1. triclinic GeSc2Se2Te2 (space group P1, triclinic): optB88-vdW (remark: doubtful: it includes the strain energy of another functional's geometry) E − E(Imm2 ordering) 30.03 meV/atom
2. orthorhombic MgAl2ZrO6 (magnesium aluminum zirconium oxide) (space group Pmma, orthorhombic), ordering with Pmma symmetry, 33% of pairs unlike: GGA-PBEsol E − E(Imm2 ordering) 26.59 meV/atom
3. orthorhombic Fe3CoB4 (iron cobalt boride) (space group C222, orthorhombic): GGA-PBE (remark: doubtful: it includes the strain energy of another functional's geometry) E − E(Imm2 ordering) 10.82 meV/atom
4. monoclinic ordered Ta0.75Nb0.25N (space group C2/m, monoclinic): GGA-PBE (remark: doubtful: it includes the strain energy of another functional's geometry) E − E(Imm2 ordering) -0.349 meV/atom
5. orthorhombic GaScAl2O6 (gallium scandium aluminum oxide) (space group Pmma, orthorhombic), ordering with Pmma symmetry, 33% of pairs unlike: GGA-PBEsol E − E(Imm2 ordering) -3.952 meV/atom
6. In2GaP3 (space group Cm), Cm order: WC (remark: doubtful: it includes the strain energy of another functional's geometry) E − E(Imm2 ordering) 6.107 meV/atom
7. orthorhombic SnGeSi4 (space group C2221, orthorhombic): DFT-LDA (remark: doubtful: it includes the strain energy of another functional's geometry) E − E(Imm2 ordering) -8.400 meV/atom
8. In3AsSb2 (space group Cm), Cm order: GGA-PBE E − E(Imm2 ordering) 0.000 meV/atom
9. monoclinic CdZn2Se3 (cadmium zinc selenide) (space group Cm, monoclinic), Cm atomic arrangement: Stillinger-Weber (force field) E − E(Imm2 ordering) 2.781 meV/atom